Task: estimate the r2SCAN molecular dynamics result for one impact of a neutral 25 eV Ar atom on α-quartz SiO2(0001) with 9.7 geminal silanols per nm² plus 2.8 HCl per nm² (impinging along the normal, aimed 0.1 Å from the highest Si, with the line 1.83 Å from an H atom 1.2 Å over the top and 1.46 Å from an H atom 0.7 Å over the top, surface at 0 K) (remark: the total energy wasn't well conserved; one trajectory, not a mean).
Answer: kinetic energy of the retained atoms at the end of the 415 fs run 4.81 eV, increase in potential energy at the end of the 415 fs run 9.43 eV and time-integrated power lost through damping to the surrounding solid at the end of the 415 fs trajectory 10.50 eV

Task: estimate the r2SCAN molecular dynamics result for one impact of a neutral 75 eV Ar atom on Cl/Si(100)-(2×1) (two Cl per dimer, one on each atom) (at normal incidence, aiming point 0.1 Å from the highest-lying atom (Cl), impact line 0.10 Å from Cl 1.9 Å higher than the top and 0.67 Å from Si at the top, slab temperature 0 K) (remark: the slab is thin for this impact; one trajectory, not a mean).
Answer: kinetic energy of the retained atoms at the end of the 527 fs run 10.57 eV, increase in potential energy at the end of the 527 fs run 32.02 eV and time-integrated power lost through damping to the surrounding solid at the end of the 527 fs trajectory 31.45 eV

Q: What does r2SCAN molecular dynamics give for one impact of a neutral 25 eV N atom on reconstructed, unterminated β-Si3N4(0001) slab (incidence along the surface normal, lateral distance 1.78 Å to the N atom 0.8 Å below the top and 0.46 Å to the Si atom 1.9 Å below the top, slab temperature 0 K) (remark: one trajectory, not a mean)?
A: The kinetic energy of the retained atoms at the end of the 237 fs run is 6.43 eV, the increase in potential energy at the end of the 237 fs run is 4.09 eV and the time-integrated power lost through damping to the surrounding solid at the end of the 237 fs trajectory is 14.41 eV.

Q: What does r2SCAN molecular dynamics give for one impact of a neutral 5 eV H atom on monolayer of WS2 (incident along the normal, on a line that passes 0.49 Å from S at the top and 1.42 Å from W 1.6 Å below the top, slab at 0 K) (remark: one trajectory, not a mean)?
A: The kinetic energy of the retained atoms at the end of the 96 fs run is 0.19 eV, the increase in potential energy at the end of the 96 fs run is 0.10 eV and the time-integrated power lost through damping to the surrounding solid at the end of the 96 fs trajectory is 0.00 eV.